First-principles data

DD-PBE0 on HSE06 geometries predicts that the complex formed by Sn replacing Hf and an interstitial Cu atom in m-HfO$_2$ (charge 0, spin 1/2, about C1 symmetry, nucleus: O with 1 Cu at 2.03 Å and 3 Hf at 2.12 to 2.18 Å, 2.58 Å from the atom with the most spin) (remark: this charge is never the stable one) has an isotropic part of the ¹⁷O hyperfine tensor of -103 MHz, an anisotropic part b of the ¹⁷O hyperfine interaction (A∥ = a$_{iso}$ + 2b) of -13.0 MHz, a ¹⁷O quadrupole coupling constant of -2.36 MHz and a site spin magnetisation (Voronoi-cell integration) of 0.094 electrons.